ordered MoS0.5Te1.5 (P3m1, #156) by rev-vdW-DF2 → a 3.439 Å, c lattice constant 13.61 Å, theoretical density 7.232 g/cm^3, nearest-neighbor distance averaged over all atoms 2.632 Å
CdTi2GeO6 (R3, #146) by GGA-PBE → mh* (harmonic average over directions) 3.044 m_0
AuBr (P42/ncm, #138), +1.6% biaxial strain in the (001) plane by DFT-LDA → direction-averaged optical dielectric constant 6.399, direction-averaged n(0) 2.530
ordered In0.25Sc0.75N (Pmm2, #25), +3% biaxial strain in the (001) plane by r2SCAN meta-GGA → V/N 14 A^3/atom
ordered HfGe0.5Sn0.5 (R3m, #160) by GGA-PBEsol → formation energy per atom 0.6 eV per atom
NaInCl4 (P3m1, #156) by DFT-LDA (remark: doubtful: the cell is unstable against strain in DFT) → C11 29.41 GPa, C12 52.54 GPa, C13 20.86 GPa, C33 36.85 GPa, C44 13.95 GPa
wurtzite BP, -1% biaxial strain in the (0001) plane by GFN1-xTB (tight binding) → lowest Γ-point phonon frequency excluding acoustic modes (imaginary reported as negative) 192.1 1/cm
Ni3Sb (P63/mmc, #194), +1.5% biaxial strain in the (0001) plane by PET-OMAD-S (machine-learned potential) → lowest Γ-point phonon frequency excluding acoustic modes (imaginary reported as negative) 97.48 1/cm